Computed values

With r²SCAN+rVV10, we obtain for RaAc₂Te₃S₃ in #59 a formation energy per atom of -1.9 eV per atom.